Calculated properties

[r²SCAN+rVV10] HgFrAs [#194]: CIE L* = 63, CIELAB a* = 1, CIE b* = -8, metric chroma C*_ab = 8